Simulation summary

Calculations on CsGeTaS5 (P-1) with the Wannier-Mott model (on r²SCAN's masses and permittivity) yield a radius of the exciton by the Wannier-Mott model of 7.9 Å and a binding energy of the exciton by the Wannier-Mott model of 0.150 eV.
With the Wannier-Mott model (on r²SCAN's masses and permittivity), we obtain for Ga4Cu2Te7 (C2) a radius of the exciton by the Wannier-Mott model of 76.9 Å and a binding energy of the exciton by the Wannier-Mott model of 0.009 eV.
With the Wannier-Mott model (on r²SCAN's masses and permittivity), we obtain for ZnNa2SiSe4 (Pc) a radius of the exciton by the Wannier-Mott model of 13.8 Å and a binding energy of the exciton by the Wannier-Mott model of 0.105 eV.
With the Wannier-Mott model (on r²SCAN's masses and permittivity), we obtain for Hg2GeTe4 (I-4) a radius of the exciton by the Wannier-Mott model of 160.0 Å and a binding energy of the exciton by the Wannier-Mott model of 0.003 eV.
Calculations on Al2HgSe4 (Fd-3m) with the Wannier-Mott model (on r²SCAN's masses and permittivity) yield a radius of the exciton by the Wannier-Mott model of 92.5 Å and a binding energy of the exciton by the Wannier-Mott model of 0.009 eV.
Calculations on 1T-SnSeS with the Wannier-Mott model (on r²SCAN's masses and permittivity) yield a radius of the exciton by the Wannier-Mott model of 10.8 Å and a binding energy of the exciton by the Wannier-Mott model of 0.085 eV.
With the Wannier-Mott model (on r²SCAN's masses and permittivity), we obtain for Ga2Te3 (Cc) a radius of the exciton by the Wannier-Mott model of 39.7 Å and a binding energy of the exciton by the Wannier-Mott model of 0.018 eV.
With the Wannier-Mott model (on r²SCAN's masses and permittivity), we obtain for Zn4PTe2I (I-4) a radius of the exciton by the Wannier-Mott model of 41.1 Å and a binding energy of the exciton by the Wannier-Mott model of 0.024 eV.
With the Wannier-Mott model (on r²SCAN's masses and permittivity), we obtain for stannite-type CdCu2SiTe4 a radius of the exciton by the Wannier-Mott model of 89.7 Å and a binding energy of the exciton by the Wannier-Mott model of 0.007 eV.
With the Wannier-Mott model (on r²SCAN's masses and permittivity), we obtain for defect chalcopyrite zinc indium telluride a radius of the exciton by the Wannier-Mott model of 51.1 Å and a binding energy of the exciton by the Wannier-Mott model of 0.017 eV.
Calculations on ZnNa2GeO4 (Pc) with the Wannier-Mott model (on r²SCAN's masses and permittivity) yield a radius of the exciton by the Wannier-Mott model of 4.6 Å and a binding energy of the exciton by the Wannier-Mott model of 0.540 eV.
Calculations on LiMgGaAs2 (Fdd2) with the Wannier-Mott model (on r²SCAN's masses and permittivity) yield a radius of the exciton by the Wannier-Mott model of 61.5 Å and a binding energy of the exciton by the Wannier-Mott model of 0.013 eV.
With the Wannier-Mott model (on r²SCAN's masses and permittivity), we obtain for Mo2WSe4S2 (P-6m2) a radius of the exciton by the Wannier-Mott model of 14.5 Å and a binding energy of the exciton by the Wannier-Mott model of 0.048 eV.
With the Wannier-Mott model (on r²SCAN's masses and permittivity), we obtain for TlF (Cmcm) a radius of the exciton by the Wannier-Mott model of 6.9 Å and a binding energy of the exciton by the Wannier-Mott model of 0.257 eV.
Calculations on Cu2SiS3 (Cmc21) with the Wannier-Mott model (on r²SCAN's masses and permittivity) yield a radius of the exciton by the Wannier-Mott model of 11.2 Å and a binding energy of the exciton by the Wannier-Mott model of 0.085 eV.
With the Wannier-Mott model (on r²SCAN's masses and permittivity), we obtain for cinnabar-type mercury(II) oxide a radius of the exciton by the Wannier-Mott model of 3.2 Å and a binding energy of the exciton by the Wannier-Mott model of 0.396 eV.
With the Wannier-Mott model (on r²SCAN's masses and permittivity), we obtain for In2Al2AsP3 (Pc) a radius of the exciton by the Wannier-Mott model of 33.7 Å and a binding energy of the exciton by the Wannier-Mott model of 0.025 eV.
Calculations on kesterite copper zinc tin sulfide with the Wannier-Mott model (on r²SCAN's masses and permittivity) yield a radius of the exciton by the Wannier-Mott model of 60.4 Å and a binding energy of the exciton by the Wannier-Mott model of 0.013 eV.
With the Wannier-Mott model (on r²SCAN's masses and permittivity), we obtain for HgCdGeTe4 (I-4) a radius of the exciton by the Wannier-Mott model of 91.9 Å and a binding energy of the exciton by the Wannier-Mott model of 0.007 eV.
With the Wannier-Mott model (on r²SCAN's masses and permittivity), we obtain for Cd3BaLiP3 (R3m) a radius of the exciton by the Wannier-Mott model of 50.4 Å and a binding energy of the exciton by the Wannier-Mott model of 0.014 eV.
Calculations on VCu3Te3S (R3m) with the Wannier-Mott model (on r²SCAN's masses and permittivity) yield a radius of the exciton by the Wannier-Mott model of 10.2 Å and a binding energy of the exciton by the Wannier-Mott model of 0.074 eV.
Calculations on antimony telluroiodide (C2/m) with the Wannier-Mott model (on r²SCAN's masses and permittivity) yield a radius of the exciton by the Wannier-Mott model of 26.8 Å and a binding energy of the exciton by the Wannier-Mott model of 0.026 eV.
Calculations on InAlS3 (P21) with the Wannier-Mott model (on r²SCAN's masses and permittivity) yield a radius of the exciton by the Wannier-Mott model of 11.9 Å and a binding energy of the exciton by the Wannier-Mott model of 0.116 eV.
With the Wannier-Mott model (on r²SCAN's masses and permittivity), we obtain for Nb3As2Se5 (I4mm) a radius of the exciton by the Wannier-Mott model of 30.8 Å and a binding energy of the exciton by the Wannier-Mott model of 0.012 eV.